Computed values

Crystal	Symmetry	Method	Remark	Magnetization M [μ_B/atom]
K3Sc2V3O12	Ia-3d	PBEsol	-	0.0
trigonal InTiO3	P-31m	r2SCAN	-	0.0
half-Heusler LiCdSb	-	PBEsol	-	0.0
LiNi2Si	Fm-3m	r2SCAN	-	0.0
hexagonal ordered MnSe0.5S0.5	P6_3/mmc	r2SCAN	-	0.0
orthorhombic AgAuSe	Cmcm	HSE06	-	0.0
rhombohedral RbKPb2O3	R32	r2SCAN	-	0.0
monoclinic Tl5O2Cl	Pm	HSE06	-	0.0
rhombohedral BaCd4As3	R-3m	r2SCAN	-	0.0
K2NiP	Cmcm	r2SCAN	the magnetic order is undecided	0.2
BaIrGeH	P3m1	r2SCAN	-	0.0
tetragonal Y3Pd2Pt4In3	I4/mmm	r2SCAN	-	0.0
Sb2O3	Pccn	HSE06+D3	-	0.0
rhombohedral Y2(O2)3	R-3c	r²SCAN+rVV10	-	0.0
orthorhombic KBaAg	Cmcm	PBE	-	0.0
CaBe2P2	P-3m1	r2SCAN	-	0.0